Q: What does r²SCAN+rVV10 give for ZrMnP2S (Pbcm) (NM calculation)?
A: The formation energy per atom is -0.7 eV atom⁻¹.

Q: What does r2SCAN give for Zr8NbPb3C6 (P63/mcm)?
A: The formation energy per atom is -0.8 eV atom⁻¹.

Task: estimate the r2SCAN result for FeAlSi2 (Cmcm).
Answer: formation energy per atom -0.2 eV atom⁻¹

Task: estimate the r²SCAN+U result for CoHf2O5 (Cmc21).
Answer: formation energy per atom -3.2 eV atom⁻¹

Q: What does r2SCAN give for Cs3Tl2Pb4 (Immm)?
A: The formation energy per atom is -0.3 eV atom⁻¹.

Q: What does r2SCAN give for NbCoPd7 (Imm2)?
A: The formation energy per atom is -0.2 eV atom⁻¹.

Q: What does r2SCAN give for Zn2BeO3 (P63mc)?
A: The formation energy per atom is -2.0 eV atom⁻¹.

Task: estimate the r2SCAN result for Ti13Mn5Cu6O4 (R-3m).
Answer: formation energy per atom -0.9 eV atom⁻¹